We ran AM05 on MgSc2O4 in Cmce (on the lattice of MgLu2O4) (remark: doubtful) and found that its hole effective mass m_h* harmonically averaged over directions is 1.152 m_e.